Q: What does ωB97M-V//ωB97X-D3(BJ) give for the gas-phase dissociative electron attachment e⁻ + Y(NH2)(OiPr)2 → Y(OiPr)2 + NH2⁻ (remark: not checked against measurements)?
A: The thermochemical threshold energy at 0 K is 3.43 eV.

Task: estimate the optB88-vdW//rev-vdW-DF2 result for Zr(CH3C(CH2)CH3)Cl3 adsorbed on Al-terminated D023-ZrAl3(110) (remark: the same calculation in rev-vdW-DF2 missed its lab check).
Answer: formation energy (against Zr(s), CH4(g), HCl(g) and H2(g)) -3.98 eV

Q: What does r2SCAN give for an O atom (bonded to 1 In and 4 Zn at 2.01 to 2.29 Å) in amorphous In-Zn oxide (In:Zn = 1:2) (defect-free, quenched sample 6) (remark: such values missed their lab check; a learned potential made the glass)?
A: The quadrupole coupling C_Q of ¹⁷O is 1.44 MHz and the field-gradient asymmetry η is 0.44.

Task: estimate the r2SCAN result for (100) cleavage of Cu<sub>3</sub>Pd in No. 221 (L1₂ structure, asymmetric cut across a 1.84 Å interlayer gap, only Cu outermost on one side, Cu and Pd on the other) (remark: not checked against measurements).
Answer: relaxed work of separation (both faces together, in the 1×1 cell) 3.47 J/m², rigid work of separation (both faces together, unrelaxed) 3.53 J/m², peak traction (in rigid separation) 23.5 GPa, opening at the peak traction 0.6 Å and rigid work of separation per broken bond 0.37 eV

Q: What does r2SCAN give for an In atom (bonded to 5 O; 3.65 Å from the defect) at an O vacancy holding two H (charge +2; as one H on metal and a hydroxyl; the missing O was bonded to 2 In and 1 Ga; nearest metals Ga at 1.9 Å, In at 2.2 Å, In at 2.2 Å, In at 3.4 Å and In at 3.7 Å) in a-In-Ga-O (cation ratio In:Ga = 2:1) (remark: such values missed their lab check, which had only other elements; a learned potential made the glass)?
A: The quadrupole coupling C_Q of ¹¹⁵In is 322 MHz and the field-gradient asymmetry η is 0.18.

Q: What does rev-vdW-DF2//r2SCAN+rVV10 give for the reaction Zn(C2H5)2(g) + H* → ZnC2H5* + C2H6(g) (exchange with a surface group; the molecule's C atom bonds to the surface group's H atom, and the rest of the molecule stays on the surface) at a surface N atom on H-covered AlN(000-1) (H on three top atoms in four, 1.00 nm² cell) (remark: not checked against measurements)?
A: The activation barrier (from the adsorbed state) is 0.99 eV, the transition-state energy (relative to the separated reactants) is -0.01 eV, the reverse barrier (from the adsorbed products) is 1.10 eV and the overall barrier (largest rise from any state to a later one, desorption included) is 0.99 eV.

Task: estimate the HSE06 on r2SCAN geometries result for an H atom (of a hydroxyl; nearest O at 0.975 and 2.00 Å; its O has In at 2.16 Å (which has 6 O), In at 2.20 Å (6 O), In at 2.36 Å (6 O)) at interstitial H (charge +1; as a hydroxyl; nearest metals In at 2.5 Å, Zn at 2.6 Å, In at 2.6 Å, Zn at 2.7 Å and Zn at 2.8 Å) in amorphous In-Ga-Zn oxide (In:Ga:Zn = 2:1:3) (remark: such values missed their lab check, which had only other elements; a learned potential made the glass).
Answer: quadrupole coupling C_Q of ²H 0.268 MHz and field-gradient asymmetry η 0.05

Task: estimate the PBEsol result for the band of the rock of CH3 bonded to Si (mixed with the antisymmetric Si-C stretch of CH3 bonded to Si; the 2nd highest in wavenumber of 3 such; 2 modes per cell) at the reacting site before the step O-SiMe3* + Al2Me6 → O-Al2Me5* + SiMe4 (earlier: SiMe3(NMe2) binds at O-H and loses NMe2 as HNMe2) on hydroxylated α-cristobalite SiO<sub>2</sub>(101) (single silanols, 4.9 OH/nm²) (1.6 nm² surface cell) (remark: not checked against measurements; rough, from few k-points).
Answer: infrared intensity (per cell, summed over both in-plane directions) 75 km/mol

Q: What does r2SCAN ΔSCF give for the Nb–Si complex (Nb<sub>Hf</sub>–Si<sub>Hf</sub>) in monoclinic hafnia (charge +1, atom: Si with 4 O at 1.64 to 1.72 Å, part of the defect) (remark: such values missed their lab check; the frozen core may make Si's shifts 10 to 20% too large)?
A: The core-level Si 2p binding-energy shift (relative to Si on Hf's site at charge 0) is 0.13 eV, the initial-state part of the Si 2p shift (relative to Si on Hf's site at charge 0) is 0.11 eV and the final-state (screening) part of the Si 2p shift (relative to Si on Hf's site at charge 0) is 0.02 eV.

Q: What does rev-vdW-DF2 give for CNH adsorbed on θ-CuAl<sub>2</sub>(101) (Al/Cu-terminated)?
A: The net Bader charge on the adsorbate is -2.53 e, the work function change on adsorption (one adsorbate per 1.41 nm²) is -0.23 eV and the highest harmonic wavenumber of the adsorbate is 3381 cm-1.

Task: estimate the PBEsol result for the band of the scissor of CH2 bonded to three Ru (one mode per cell) at the reacting site after the step Me* → CH2* + H* (earlier: Me is adsorbed alone) on adsorbate-free Ru(0001) (1.0 nm² surface cell) (remark: not checked against measurements; the product may have lower forms).
Answer: infrared intensity (per cell, field normal to the surface) 5.3 km/mol

Task: estimate the HSE06 result for Y on Al's site next to a vacancy of Al in alpha-Al2O3 in R-3c (charge 0, spin 1/2, about C1 symmetry, nucleus: O with 3 Al at 1.77 to 1.83 Å, 2.7 Å from the atom with the most spin) (remark: a lower, rearranged state exists).
Answer: isotropic ¹⁷O hyperfine coupling a -3.75 MHz, axial ¹⁷O hyperfine coupling b (A∥ = a + 2b) -4.18 MHz, quadrupole coupling eQVzz/h of ¹⁷O 3.88 MHz, field-gradient asymmetry η 0.14, net spin on the atom (in its Voronoi cell) 0.021 electrons and net s spin on the atom (in its PAW sphere) 0.001 electrons

Q: What does r2SCAN-D4//ωB97X-D3(BJ) give for gaseous Mo(GeH3O)(OH)Cl2 (remark: the singlet is spin-contaminated, so the true gap may be twice this)?
A: The energy of the singlet relative to the triplet is 40.7 kJ/mol.

Task: estimate the HSE06 on r2SCAN geometries result for an O atom (bonded to 3 Ga at 1.85 to 1.87 Å) in amorphous multicomponent oxide with In, Ga and Zn cations in a mole ratio of 1:4:1 (sample 3, generated by quenching, no defect introduced) (remark: such values missed their lab check; a learned potential made the glass).
Answer: quadrupole coupling C_Q of ¹⁷O 5.49 MHz

Q: What does HSE06 give for Os on In's site in bixbyite In2O3 in Ia-3 (charge +1, spin 1, on the In site with 6 O at a mean 2.18 Å, about Ci symmetry, nucleus: In with 6 O at 2.12 to 2.29 Å, 3.35 Å from the atom with the most spin, mean of 2 alike) (remark: the isotropic part lacks core polarization)?
A: The isotropic ¹¹⁵In hyperfine coupling a is 110 MHz and the axial ¹¹⁵In hyperfine coupling b (A∥ = a + 2b) is 3.29 MHz.

Q: What does DD-PBE0 on HSE06 geometries give for the F–N complex (F<sub>O</sub>–N<sub>O</sub>) in hafnon (hafnium silicate) (charge +1, spin 1/2, about Cs symmetry, nucleus: Si with 3 O at 1.62 to 1.63 Å and 1 N at 1.74 Å, 1.74 Å from the atom with the most spin)?
A: The net spin on the atom (in its Voronoi cell) is 0.014 electrons.

Q: What does PBEsol give for vanadium hopping between interstitial positions in rutile germania (path: the lowest for long-range travel along one line, charge +3) (remark: the supercell may bias an open shell's anisotropy; not checked against measurements)?
A: The lowest principal value of the saddle's elastic dipole less the ground state's orientation average (positive if it expands the crystal) is -1.6 eV, the middle principal value of the saddle's elastic dipole less the ground state's orientation average (positive if it expands the crystal) is 2.4 eV and the highest principal value of the saddle's elastic dipole less the ground state's orientation average (positive if it expands the crystal) is 2.4 eV.

Q: What does r2SCAN give for an In atom (with a share of the trapped electrons; neighbours O at 2.13, 2.18, 2.23 and 2.28 Å; H at 2.10 Å; nearest metal In at 3.02 Å; 1.98 Å from the defect) at an O vacancy holding one H (charge -1; as H on metal; the missing O was bonded to 2 In and 1 Ga; nearest metals In at 2.0 Å, In at 2.1 Å, Ga at 2.1 Å, Zn at 2.7 Å and Zn at 3.2 Å) in amorphous multicomponent oxide with In, Ga and Zn cations in a mole ratio of 2:1:1 (remark: such values missed their lab check, which had only other elements; a learned potential made the glass; it may ionize in a larger cell; metals trap two of the electrons, and in HSE06 such forms are almost never as stable as charge +1)?
A: The quadrupole coupling C_Q of ¹¹⁵In is 198 MHz and the field-gradient asymmetry η is 0.24.

Task: estimate the HSE06 result for the La_Si defect near the polar-face SiO<sub>2</sub>/4H-SiC interface (3.0 Å into the amorphous SiO2 from interface 2, the C face, (000-1), of 4H-SiC against SiO2, at a site bonded to 1 C + 3 O, Fermi level at the VBM of 4H-SiC, against double hcp La and Si) (remark: one site in one model; includes a wider rearrangement of the stack; not converged with the cell's size; a hybrid's energy for a metal is a doubtful reference; not checked against measurements).
Answer: formation energy (charge +1) -0.50 eV

Q: What does r2SCAN+rVV10 on rev-vdW-DF2 geometries give for an ordered monolayer of the alkyne C20H38 (R-C≡CH → RCC* + ½ H2, R = octadecyl) on bare Al(111) substrate (surface density 4.15 molecules per nm², 2 in each cell) (remark: this kind of calculation missed its lab check; such changes were mostly too negative; a thicker slab binds a little more weakly)?
A: The change in work function on coating is -1.14 eV.

Task: estimate the HSE06 on r2SCAN+rVV10 geometries result for single-layer GaSe-structured AlS atop a polar single layer of α-In<sub>2</sub>Se<sub>3</sub>-structured Ga<sub>2</sub>S<sub>3</sub> (1×1 over 1×1 cells, polar monolayer strained to match, polarization oriented toward GaSe-type AlS on the side with the fourfold-coordinated metal) (remark: not checked against measurements).
Answer: conduction band offset (GaSe-type AlS's edge minus the polar layer's) -0.896 eV and conduction band edge of GaSe-type AlS relative to the vacuum below the polar layer -5.633 eV

Q: What does DD-PBE0 on HSE06 geometries give for Ge on Si's site next to vanadium (V, which isn't a vacancy) on Si's site in 4H-SiC in P63mc (4H polytype, charge 0, spin 1/2, on the hexagonal site of Si and the quasi-cubic site of Si, about Cs symmetry, nucleus: C with 2 Si at 1.86 Å, 1 Ge at 1.96 Å and 1 V at 1.98 Å, 1.98 Å from the atom with the most spin)?
A: The isotropic ¹³C hyperfine coupling a is -19.3 MHz, the axial ¹³C hyperfine coupling b (A∥ = a + 2b) is -1.08 MHz and the net spin on the atom (in its Voronoi cell) is -0.008 electrons.

Task: estimate the HSE06 result for a Mg-vacancy complex (Mg<sub>C</sub>–V<sub>C</sub>) in C (carbon) in No. 227 (total magnetic moment 3 μB for q = -1 and 2 μB for q = -2) (remark: the spin is unsure).
Answer: mass-weighted displacement ΔQ between the charge states (-1/-2) 0.40 amu^½ Å and largest displacement of an atom between the charge states (-1/-2) 0.04 Å

Q: What does HSE06 give for an Ag dopant on a Sn site (Ag<sub>Sn</sub>) in rutile tin dioxide (charge -1, spin 1, about D2h symmetry, nucleus: O with 2 Sn at 2.02 Å and 1 Ag at 2.12 Å, 2.12 Å from the atom with the most spin, mean of 2 alike)?
A: The net p spin on the atom (in its PAW sphere) is 0.128 electrons.